First-principles data

At the HSE06 level, Cu2As3P in #2 shows a calculated band gap of 1.2 eV.